At the PET-OMAD-S (machine-learned potential) level, AsIn₄PSb₂ (space group Pm, #6) shows an energy of mixing from In2PSb and In2AsSb in the P3m1 structure of -0.390 meV/atom.